Simulation summary

Hf(CH3OH)(MeCp)2(NH2) adsorbed on Hf/N-terminated HfN(100) was studied in RPBE//rev-vdW-DF2 (remark: the same calculation in rev-vdW-DF2 missed its lab check; some starts fell apart, so it may be short-lived), where its formation energy (against Hf(s), CH4(g), H2O(g), NH3(g) and H2(g)) equals 14.19 eV.
Within HSE06, an extra carbon atom in an interstitial position near the SiO2/SiC(11-20) boundary (4H polytype) (2.5 Å into the amorphous SiO2 from interface 2, bonded to 2 O + 1 Si at charge +2, bonded to 2 O + 1 Si at charge -2, Fermi level at the VBM of 4H-SiC, against graphite) (remark: one site in one model; includes a wider rearrangement of the stack; the defect moves or rebonds away from this site; not checked against measurements) is found to have a formation energy (charge +1) of 2.10 eV.
CH3CH(CH2)CH3 adsorbed on the Al-terminated Al3Ta(110) surface precovered with 17.2 Al atoms/nm² (1.4 nm² cell) was studied in RPBE//rev-vdW-DF2 (remark: the same calculation in rev-vdW-DF2 missed its lab check on clean surfaces; the surface itself rearranges), where its formation energy (against CH4(g) and H2(g)) equals 3.36 eV and its change in adsorption energy from the clean surface (positive if weaker) equals 0.24 eV.
Within r2SCAN, a near-interface Ga vacancy, Si3N4 on the polar faces of Al0.25Ga0.75N (0.7 Å into the Al0.25Ga0.75N from interface 1, the metal face, (0001), of Al0.25Ga0.75N against Si3N4, at a site bonded to 4 N, Fermi level at the VBM of Al0.25Ga0.75N, against α-Ga) (remark: one site in one model; includes a wider rearrangement of the stack; not checked against measurements) is found to have a formation energy (charge +2) of 5.70 eV and a formation energy (charge +1) of 5.68 eV.
Within optB88-vdW//rev-vdW-DF2, CH3C(CH3)NC(CH3)N adsorbed on Al/Ni-terminated NiAl(110) precovered with 12.8 Al per nm² (0.94 nm² cell) (remark: the same calculation in rev-vdW-DF2 missed its lab check on clean surfaces) is found to have a formation energy (against CH4(g), NH3(g) and H2(g)) of 3.52 eV and a change in adsorption energy from the clean surface (positive if weaker) of -0.74 eV.
a near-interfacial V_Si center in a HfO2-on-Si(001) stack (3.0 Å into the Si from interface 2, the lower (001) face of Si against HfO2, at a site bonded to 4 Si, Fermi level at the VBM of Si, against Si) was studied in r2SCAN (remark: one site in one model; a nearby site is lower; a lower state of another sort isn't counted; not converged with the cell's size; not checked against measurements), where its formation energy (charge +1) equals 3.61 eV.
CH3CH2C on Ir(100) was studied in optB88-vdW//rev-vdW-DF2 (remark: the same calculation in rev-vdW-DF2 missed its lab check), where its formation energy (against CH4(g) and H2(g)) equals 1.20 eV.
interstitial O near the a-HfO2/a-InGaZnO4 interface (1.1 Å into the amorphous InGaZnO4 from interface 1, bonded to 1 Hf + 1 O + 1 Zn at charge +2, bonded to 2 In + 1 Zn at charge -2, Fermi level at the VBM of amorphous InGaZnO4, against O2 molecules) was studied in r2SCAN (remark: one site in one model; includes a wider rearrangement of the stack; the defect moves or rebonds away from this site; not converged with the cell's size; not checked against measurements), where its formation energy (charge +2) equals -0.16 eV, its formation energy (charge -1) equals 1.08 eV and its formation energy (charge -2) equals 1.87 eV.
Within optB88-vdW//rev-vdW-DF2, CCHCHCHCC on Rh(100) (remark: the same calculation in rev-vdW-DF2 missed its lab check) is found to have a formation energy (against CH4(g) and H2(g)) of 5.76 eV.
Within optB88-vdW//rev-vdW-DF2, adsorbed SiI2CH2CHCH2 on Co/Si-terminated CoSi2(110) (remark: the same calculation in rev-vdW-DF2 missed its lab check; some starts fell apart, so it may be short-lived) is found to have a formation energy (against CH4(g), SiH4(g), HI(g) and H2(g)) of -1.06 eV.
a near-interfacial V_Si center in a HfSiO4-on-Si(001) stack (4.6 Å into the Si from interface 1, the upper (001) face of Si against HfSiO4, at a site bonded to 4 Si, Fermi level at the VBM of Si, against Si) was studied in r2SCAN (remark: one site in one model; a nearby site is lower; a lower state of another sort isn't counted; not converged with the cell's size; not checked against measurements), where its formation energy (charge +1) equals 3.22 eV and its formation energy (charge -1) equals 3.68 eV.
adsorbed Ti(CH3)Cl2 on Si/Ti-terminated Ti5Si3(0001) was studied in RPBE//rev-vdW-DF2 (remark: the same calculation in rev-vdW-DF2 missed its lab check; the program warned about an electronic state), where its formation energy (against Ti(s), CH4(g), HCl(g) and H2(g)) equals -3.60 eV.
Within HSE06, O vacancy near the amorphous HfO2/amorphous Al2O3 interface (0.9 Å into the amorphous HfO2 from interface 1, at a site bonded to 1 Al + 2 Hf, Fermi level at the VBM of amorphous HfO2, against O2 molecules) (remark: one site in one model; not checked against measurements) is found to have a formation energy (charge 0) of 6.34 eV.
adsorbed SiH2CH3 on Si-terminated NbSi2(10-12) carrying 9.1 pre-adsorbed Cl per nm² (1.53 nm² cell) was studied in rev-vdW-DF2 (remark: this method missed its lab check on clean surfaces; the surface itself rearranges; the layer rearranges into a higher form than its reference, and a lower one may exist; the layer has a lower arrangement that the search missed; the search may have missed a lower arrangement of the layer; may include a further rebuilding of the surface), where its formation energy (against CH4(g), SiH4(g) and H2(g)) equals 0.21 eV and its change in adsorption energy from the clean surface (positive if weaker) equals 1.06 eV.
Within r2SCAN, interstitial O near the a-HfO2/a-In3GaZn2O8 interface (4.3 Å into the amorphous In3GaZn2O8 from interface 2, bonded to 1 In + 2 O at charge +2, bonded to 3 In + 1 Zn at charge -2, Fermi level at the VBM of amorphous In3GaZn2O8, against O2 molecules) (remark: one site in one model; not checked against measurements) is found to have a formation energy (charge 0) of 1.00 eV.
CHCHC at Al-terminated ZrAl3(110) (D0₂₃ phase) was studied in rev-vdW-DF2 (remark: this method missed its lab check), where its formation energy (against CH4(g) and H2(g)) equals 3.57 eV.
Within r2SCAN+rVV10//rev-vdW-DF2, AlH(iPr-amd) adsorbed on Al/Cu-terminated η2-CuAl(001) (axes b < c < a) (iPr-amd: N,N'-diisopropylacetamidinate) (remark: the same calculation in rev-vdW-DF2 missed its lab check) is found to have a formation energy (against Al(s), CH4(g), NH3(g) and H2(g)) of 5.04 eV.
CCHCH2CHCCHCH2CO on Pt(111) was studied in RPBE//rev-vdW-DF2 (remark: the same calculation in rev-vdW-DF2 missed its lab check), where its formation energy (against CH4(g), H2O(g) and H2(g)) equals 10.67 eV.
CHCC adsorbed on the Al/Ir-terminated (110) surface of IrAl precovered with Al at 15.6 nm⁻² (1.02 nm² cell) was studied in optB88-vdW//rev-vdW-DF2 (remark: the same calculation in rev-vdW-DF2 missed its lab check on clean surfaces; the surface itself rearranges), where its formation energy (against CH4(g) and H2(g)) equals 4.74 eV and its change in adsorption energy from the clean surface (positive if weaker) equals -0.51 eV.
Within HSE06+D3(BJ), a vacant O site near the amorphous SiO2/monolayer MoS2 interface (4.1 Å into the amorphous SiO2 from interface 1, at a site bonded to 2 Si, Fermi level at the VBM of monolayer MoS2, against O2 molecules) (remark: one site in one model; not checked against measurements) is found to have a formation energy (charge +1) of 7.08 eV and a formation energy (charge 0) of 5.25 eV.
A neutral vacant Al site in NbAl3 in I4/mmm was studied in r2SCAN (remark: not checked against measurements), where its formation energy (against bulk Al) equals 2.42 eV.
CH2OH on F-precovered Ru(0001) (11.8 F/nm²) (1.02 nm² cell) was studied in RPBE//rev-vdW-DF2 (remark: the same calculation in rev-vdW-DF2 missed its lab check on clean surfaces; the layer rearranges into a higher form than its reference, and a lower one may exist), where its formation energy (against CH4(g), H2O(g) and H2(g)) equals 2.29 eV and its change in adsorption energy from the clean surface (positive if weaker) equals 0.58 eV.
CN on the Al/Co-terminated (110) surface of CoAl at an initial Al(CH3) coverage of 6.6 nm⁻² (0.91 nm² cell) was studied in rev-vdW-DF2 (remark: this method missed its lab check on clean surfaces; the program warned about an electronic state), where its formation energy (against CH4(g), NH3(g) and H2(g)) equals 2.33 eV and its change in adsorption energy from the clean surface (positive if weaker) equals 0.70 eV.
Within HSE06, N_O defect near the interface between amorphous Al2O3 and the amorphous InGaZn4O7 beneath it (0.0 Å into the amorphous Al2O3 from interface 1, at a site bonded to 2 Al + 2 Zn, Fermi level at the VBM of amorphous InGaZn4O7, against N2 molecules and O2 molecules) (remark: one site in one model; includes a wider rearrangement of the stack; not checked against measurements) is found to have a formation energy (charge +2) of 1.67 eV.
an O monovacancy near the interface of ZnO(11-20) capped with amorphous Al2O3 (2.3 Å into the amorphous Al2O3 from interface 2, at a site bonded to 3 Al, Fermi level at the VBM of ZnO, against O2 molecules) was studied in HSE06 (remark: one site in one model; not converged with the cell's size; not checked against measurements), where its formation energy (charge +1) equals 3.03 eV and its formation energy (charge 0) equals 5.68 eV.
Within RPBE//rev-vdW-DF2, atomic hydrogen adsorbed on the Si-terminated (110) surface of Mo3Si with 11.8 preadsorbed nitrogen atoms per nm² (1.35 nm² cell) (remark: the same calculation in rev-vdW-DF2 missed its lab check on clean surfaces; the surface itself rearranges; the layer rearranges into a higher form than its reference, and a lower one may exist; the layer has a lower arrangement that the search missed; may include a further rebuilding of the surface) is found to have a formation energy (against H2(g)) of -0.92 eV and a change in adsorption energy from the clean surface (positive if weaker) of -0.99 eV.
Within HSE06, interstitial O near the a-Al2O3/a-InGa3Zn2O8 interface (0.2 Å into the amorphous InGa3Zn2O8 from interface 1, bonded to 1 O at charge +2, bonded to 2 Ga + 2 Zn at charge -2, Fermi level at the VBM of amorphous InGa3Zn2O8, against O2 molecules) (remark: one site in one model; its depth differs with its charge; not checked against measurements) is found to have a formation energy (charge -1) of 3.13 eV and a formation energy (charge -2) of 4.84 eV.
C6H6-precovered Mo(110) (1.7 C6H6 per nm²) with adsorbed C2H5 (1.75 nm² cell) was studied in rev-vdW-DF2 (remark: this method missed its lab check on clean surfaces), where its formation energy (against CH4(g) and H2(g)) equals 0.57 eV.
Within HISS, interstitial Na near the interface of Si4O5N2 on Si(001) (1.4 Å into the amorphous Si4O5N2 from interface 2, bonded to 6 O at charge +1, Fermi level at the VBM of Si, against bcc Na) (remark: one site in one model; a hybrid's energy for a metal is a doubtful reference; not checked against measurements) is found to have a formation energy (charge +1) of -1.15 eV.
Within HISS, fluorine interstitial (F_i) in low-density amorphous InGaZnO4, density 5.24 g/cc (at a site where it rests at charge -1 as a fluoride ion, with F bonded to In at 2.16 Å, In at 2.18 Å, Fermi level at the conduction band minimum, against ½F2) (remark: a learned potential made the glass; not checked against measurements; one site in one model) is found to have a formation energy (charge -1) of -3.93 eV.
amorphous In-Zn-O (In:Zn = 1:3) containing one interstitial N2 molecule (at a site beside a void where it rests at charge 0 as an N2 molecule, with N bonded to In at 2.47 Å, and N bonded to Zn at 2.18 Å, Fermi level at the conduction band minimum, against N2 gas) was studied in HSE06 (remark: a learned potential made the glass; not checked against measurements; without dispersion; one site in one model; includes a lasting rearrangement of the glass), where its formation energy (charge 0) equals 1.88 eV.
V_Ga near the Al2O3/In0.5Ga0.5As(110) interface (1.0 Å into the In0.5Ga0.5As from interface 1, the upper (110) face of In0.5Ga0.5As against Al2O3, at a site bonded to 3 As + 1 O, Fermi level at the VBM of In0.5Ga0.5As, against α-Ga) was studied in r2SCAN (remark: one site in one model; the defect moves or rebonds away from this site; includes a wider rearrangement of the stack; not converged with the cell's size; not checked against measurements), where its formation energy (charge +2) equals 2.49 eV and its formation energy (charge +1) equals 1.91 eV.